r2SCAN predicts that cubic RhCo₃ intermetallic (space group Pm3̄m) (remark: doubtful) has a bulk modulus of 212 GPa. WC predicts that cubic cesium potassium palladium hydride (CsKPdH₆) (space group F4̄3m) has a bulk modulus of 14 GPa. optPBE-vdW predicts that monoclinic In₃Ga₃P₂As₄ (space group Pm) has a bulk modulus of 55 GPa. PET-OMat-S+D3(BJ) (machine-learned potential) predicts that orthorhombic titanium iron ruthenium germanide (Ti₃Fe₅RuGe₃) (space group Imm2) has a bulk modulus of 223 GPa. PET-OMAD-S (machine-learned potential) predicts that monoclinic Li₂AlPt₃Pd₆ intermetallic (space group C2/m) has a bulk modulus of 176 GPa. PET-MAD-S 1.6 (machine-learned potential) gives orthorhombic V₅Sn intermetallic (space group Cmmm) a bulk modulus of 172 GPa. PET-OMat-S (machine-learned potential) gives cubic PtPdCu₂ intermetallic (space group Fm3̄m) a bulk modulus of 166 GPa. PBEsol gives rhombohedral Li₃WO₃F₃ (space group R3) a bulk modulus of 65 GPa. MACE-MPA-0 (machine-learned potential) predicts that CoSbTe (space group P21/c) has a bulk modulus of 98 GPa. MACE-MPA-0 (machine-learned potential) predicts that Al3B3N3Sb2P (space group P31m) has a bulk modulus of 92 GPa. PBEsol predicts that Ti8AlSb2 (space group C2/m) has a bulk modulus of 113 GPa. PBEsol predicts that Na2SeS (space group P63mc) has a bulk modulus of 26 GPa. PBEsol predicts that rhombohedral thallium tantalum fluoride (TlTaF₆) (space group R3̄m) has a bulk modulus of 18 GPa. PBEsol predicts that Fe (space group Fm-3m) has a bulk modulus of 320 GPa. When Fe (Im-3m) is measured, the bulk modulus is 170 GPa (isothermal). r2SCAN predicts that orthorhombic Mg₂PbSe₂Te (space group Cmc2₁) has a bulk modulus of 38 GPa. PBEsol gives orthorhombic ordered Zr₀.₇₅Ti₀.₂₅FeH (space group Fmm2) a bulk modulus of 159 GPa. PBEsol gives tetragonal Y₄AgAl₃ intermetallic (space group P4/mmm) a bulk modulus of 69 GPa. PET-MAD-S 1.6 (machine-learned potential) predicts that monoclinic ZnSnPSb (space group Cc) has a bulk modulus of 55 GPa. EAM (force field) predicts that tetragonal Ag₃Cu₄ intermetallic (space group I4/mmm) has a bulk modulus of 128 GPa. PBEsol predicts that rhombohedral rubidium thallium iodide (RbTlI₂) (space group R3̄m) (remark: doubtful: it relaxed to a cell whose proportions differ from the given one's by over 8%) has a bulk modulus of 14 GPa. PBEsol gives tetragonal FeCoPtNi intermetallic (space group I4̄m2) a bulk modulus of 234 GPa. r2SCAN gives MgLaSn (space group Fmmm) a bulk modulus of 53 GPa. PBEsol predicts that orthorhombic AgSn₂Bi intermetallic (space group Cmcm) has a bulk modulus of 64 GPa. PBEsol gives orthorhombic Fe₂CoNi intermetallic (space group Pmmm) a bulk modulus of 188 GPa. PET-OMat-S (machine-learned potential) predicts that orthorhombic Cr₂Co₂NiPt₃ intermetallic (space group Fmmm) has a bulk modulus of 184 GPa. PET-OMat-S (machine-learned potential) predicts that monoclinic ordered Ba₀.₅Sr₀.₅AgAuSnSe₄ (space group P2) has a bulk modulus of 26 GPa. PBEsol gives tetragonal copper zinc chloride (Cu₂ZnCl₄) (space group I4̄2m) a bulk modulus of 24 GPa. PBEsol predicts that tetragonal cesium thallium chloride (Cs₄TlCl₅) (space group I4) has a bulk modulus of 15 GPa. MACE-MPA-0 (machine-learned potential) predicts that orthorhombic Nb₅Pt intermetallic (space group Cmmm) has a bulk modulus of 202 GPa. r2SCAN gives monoclinic Sc₆GeTe₂S₃ (space group C2) a bulk modulus of 81 GPa. r2SCAN predicts that orthorhombic magnesium aluminum gallium oxide (MgAlGaO₄) (space group Imma) has a bulk modulus of 195 GPa. MACE-MPA-0 (machine-learned potential) gives hexagonal NbRuCo intermetallic (space group P6₃/mmc) a bulk modulus of 264 GPa.